{"formula": "YB3C3", "sg": "Pm-3n, #223", "case": "spin-restricted", "xc": "PBE", "average volume per atom [Å^3/atom]": 7.9}